First-principles data

C3H18N3Na3O9S3 in R-3 by r²SCAN+rVV10 => electron band mass 20.00 m_e